DFT results

Task: estimate the DFT (LDA) result for Sc-doped wurtzite AlN with Sc on 41.7% of cation sites (stress-free, Al28Sc20N48 SQS supercell, one configuration, monodomain) (remark: functionals disagree widely).
Answer: e33 piezoelectric coefficient 3.52 C m⁻²

Q: What does HSE06-D3(BJ)//r²SCAN+rVV10 give for the reaction [C6H6N]* + MoOF4 → F* + [C6H6N]MoOF3 at a full inhibitor layer of aniline (bound by aniline + OH* → C6H6N* + H2O; 4.5 per nm²), less one molecule per cell, on a-Al2O3 (7.2 OH/nm²) (surface cell area 1.11 nm²) (remark: not checked against measurements; from a constrained structure, not a true saddle; one patch of a glass that a learned potential made; the slab has a lower form)?
A: The apparent activation energy relative to the separated reactants is -0.02 eV.

Task: estimate the scalar-relativistic r²SCAN result for a neutral Si atom interacting with a neutral Ir atom in vacuum (lowest-lying state found, taken as positive with the positive pole at Ir).
Answer: dipole moment function μ(R) at R = 1.2 Å -1.52 D, dipole moment function μ(R) at R = 1.3 Å -1.33 D, dipole moment function μ(R) at R = 1.4 Å -0.99 D, dipole moment function μ(R) at R = 1.5 Å -0.61 D, dipole moment function μ(R) at R = 1.6 Å -0.25 D and dipole moment function μ(R) at R = 1.8 Å -0.06 D

Task: estimate the HISS result for an interstitial Cl atom (Cl_i) in c-Si (M_tot = 0 μ_B at q = +1, M_tot = 1 μ_B at q = 0) (remark: depends on the cell's size; such barriers missed their lab check, and real ones can be far lower).
Answer: non-radiative electron-capture barrier by Marcus theory, starting from charge state +1 0.01 eV